| crystal | system | method | remark | isotropic hyperfine coupling constant of ¹⁷⁷Hf [MHz] | axial hyperfine constant b of hafnium-177 with A∥ = a + 2b [MHz] |
|---|---|---|---|---|---|
| monoclinic HfO2 | magnesium–vacancy complex (Mg_{Hf}–Va_{O}), charge +1, spin 1/2, on the O site with 3 Hf at a mean 2.08 Å, about C1 symmetry, nucleus: Hf with 7 O at 2.04 to 2.26 Å, 4.62 Å from the atom with the most spin | DD-PBE0 on HSE06 geometries | this charge is never the stable one; the isotropic part lacks core polarization | 2.93 | 1.01 |